Simulation summary

monoclinic GaCoSb2 (Pm) was studied in r2SCAN+rVV10 (remark: the magnetic order is undecided), where its maximum local magnetic moment equals 1.00 μ_B, its spontaneous magnetization equals 0.00 T, its Fermi-level spin polarization magnitude equals 0.00 % and its magnetic energy difference ΔE = E_other − E_FM (lowest-energy other order) equals -1 meV per magnetic atom. Within r2SCAN+U, triclinic Mo2O4H (P1) is found to have a maximum local magnetic moment of 1.68 μ_B, a spontaneous magnetization of 0.00 T and a magnetic energy difference ΔE = E_other − E_FM (lowest-energy other order) of -6 meV per magnetic atom.